Simulation summary

## TeAsBr in P6<sub>3</sub>mc
MACE-MPA-0+D3(BJ) (machine-learned potential) results
frequency of the lowest Γ-point optical mode (negative values denote imaginary frequencies): 18.17 cm⁻¹

## Al<sub>3</sub>P<sub>2</sub>As in Pmm2
PET-OMAD-S (machine-learned potential) results
frequency of the lowest Γ-point optical mode (negative values denote imaginary frequencies): 70.65 cm⁻¹
Tr(κ<sub>L</sub>)/3 at 300 K: 34.02 W/m·K
isotropic average of the lattice thermal conductivity tensor at 300 K in the absence of isotopic disorder: 34.02 W/m·K

## NbHfS<sub>4</sub> in P-6m2
HSE06+D3(BJ) results
frequency of the lowest Γ-point optical mode (negative values denote imaginary frequencies): 27.22 cm⁻¹

## Mg<sub>2</sub>In<sub>2</sub>IBr<sub>3</sub>Cl<sub>2</sub> in Fmmm
MS2 results
m<sub>h</sub>* (harmonic average over directions): 0.536 m_e

## Sr<sub>2</sub>AuSb in P4/mmm
GAM results
polycrystalline longitudinal elastic wave velocity v<sub>l</sub>: 2.951 km/s
polycrystalline transverse sound velocity: 1.690 km/s
elastic Debye temperature θ<sub>D</sub>: 174.2 K

## GeInSbSe in P3m1
LDA results
remark: doubtful: it relaxed to a cell whose proportions differ from the given one's by over 8%; without LO-TO splitting
ω<sub>max</sub>(Γ): 252 cm⁻¹

## In<sub>5</sub>AlAs<sub>3</sub>Bi<sub>3</sub> in P3m1, -2% uniaxial strain parallel to [11-20]
PET-OMat-S+D3(BJ) (machine-learned potential) results
strain energy E<sub>s</sub>: 1.952 meV per atom
axial stress under uniaxial loading (tensile positive): -0.951 GPa

## Cs<sub>2</sub>AuI in R-3m
vdW-DF2 results
bulk elastic modulus: 10 GPa